Calculated properties

crystal	case	method	quadrupole coupling eQVzz/h of ⁶⁹Ga [MHz]	net spin on the atom (in its Voronoi cell) [electrons]
wurtzite gallium(III) nitride	Ga-on-N antisite, charge 0, spin 1, about C3v symmetry, nucleus: Ga with 3 N at 1.92 to 1.94 Å and 1 Ga at 2.30 Å, 2.3 Å from the atom with the most spin, mean of 3 alike	DD-PBE0 on HSE06 geometries	18.9	0.191